DFT results

compound  symmetry  method  highest magnetic moment on any atom [μ_B]  μ_0M [T]  magnitude of the spin polarisation P at the Fermi energy [%]
cubic La3Pd6Al2  Im-3m, no. 229  r2SCAN meta-GGA  0.09  0.07  21